[HSE06] KFr3Br4 (Cmmm, #65), -1.5% uniaxial strain along [010]: maximum first-shell K–neighbour separation r_max = 3.532 angstrom, mean lateral strain ε_lat = 0.201 %
[HSE06] OsKRbO2F4 (Cm, #8), at 4 GPa: maximum first-shell K–neighbour separation r_max = 3.175 angstrom, ΔV/V = -10.85 %
[HSE06] CuAuK4AsP (Cm, #8), at 3 GPa: maximum first-shell K–neighbour separation r_max = 4.021 angstrom, ΔV/V = -9.707 %
[HSE06] K2CdGe (Cmcm): maximum first-shell K–neighbour separation r_max = 4.420 angstrom
[r²SCAN] KInP2S7 (C2), at 0.5 GPa: maximum first-shell K–neighbour separation r_max = 3.540 angstrom, ΔV/V = -2.897 %
[r²SCAN] NbK2Cl2Br4 (C2/m, #12), at 1.5 GPa: maximum first-shell K–neighbour separation r_max = 3.634 angstrom, ΔV/V = -7.396 %
[HSE06] K2Sn4SeS7 (P1), +2% biaxial strain in the (010) plane: maximum first-shell K–neighbour separation r_max = 4.095 angstrom
[HSE06] KCsI2O6 (Pm, #6), +1.5% biaxial strain in the (001) plane: maximum first-shell K–neighbour separation r_max = 3.708 angstrom, strain along the (001) plane normal = -0.867 %
[HSE06] K2SnAs2 (Ibam), -1.6% uniaxial strain along [010]: maximum first-shell K–neighbour separation r_max = 4.144 angstrom, mean lateral strain ε_lat = 0.523 %